Computed values

compound	system	functional	remark	result
wurtzite-type AlN doped with magnesium on 2.08% of the cation sites and oxygen on 2.08% of the anion sites	stress-free, one quasi-random Al47MgN47O cell	DFT-LDA	-	basal-plane static dielectric constant at fixed strain 8.03; static dielectric constant along c at fixed strain 9.56
cation–anion codoped Pca2₁ Hf0.5Zr0.5O2 (Al on 3.12% of cation sites, F on 1.56% of anion sites)	stress-free, one quasi-random Zr16Hf15AlO63F cell, uniform polarization reversal with the polar and spacer layers swapping roles	r²SCAN+rVV10	not checked against measurements; another path to the same state is lower	ferroelectric switching barrier 85.2 meV per formula unit
a-In–Ga–Zn–O with cation ratio In:Ga:Zn = 2:2:1	O atom (neighbours Ga at 1.86 Å (which has 4 O), Zn at 2.01 Å (4 O), In at 2.11 Å (6 O)), defect-free, quenched sample 2, 1 eV broadening, energy scale calibrated to ZnO's measured peak	LAK with a full core hole on r²SCAN geometries	such values missed their lab check; a learned potential made the glass	oxygen K-edge photoabsorption onset (defined by σ reaching 0.25 Mb) 531.56 eV; centroid energy of the O K-edge absorption spectrum between 528 and 548 eV 538.04 eV; position of the 1st of 3 absorption peaks at the O K edge 534.0 eV; O K-edge NEXAFS peak energy (2nd peak out of 3) 535.6 eV; O K-edge XANES peak position (peak 3 of 3) 538.9 eV
the gas-phase dissociative ionization e⁻ + IrH(CO)2 → Ir(CO)2⁺ + H + 2 e⁻	-	ωB97M-V//ωB97X-D3(BJ)	not checked against measurements; a ground state's spin is unsure	thermodynamic threshold (T = 0 K) 11.14 eV
clean Ti(0001) slab	etch step NF3(g) → 3 F (each on 3 Ti) + N (on 3 Ti) (NF3 breaking its N-F bond), 1.19 nm² cell	r²SCAN+rVV10	not checked against measurements; r2SCAN+rVV10's magnetism here may be an artefact	Ea from the adsorbed state 0.04 eV; transition-state energy relative to the separated reactants -0.25 eV; reverse barrier 17.57 eV; overall barrier (largest rise from any state to a later one) 0.04 eV
gaseous PbH3⁺	singlet, cation of: lead trihydride	ωB97X-D3(BJ)	-	ZPE 0.493 eV
water-solvated [TiO(C7H3NO4)(H2O)3] complex	pentagonal bipyramidal, singlet, ligand bound by 2 carboxyl O and 1 ring N; ligand, in any protonation state: dipicolinate	B3LYP-D4/C-PCM with no outer waters	-	highest vibrational wavenumber in the harmonic approximation 3838 cm^-1
argon–gallium neutral-atom pair in isolation	lowest electronic state found, relative to the separate atoms	scalar-relativistic Hartree-Fock	not checked against measurements	interaction energy at a separation of 3 Å 0.196 eV; interaction energy at a separation of 3.25 Å 0.097 eV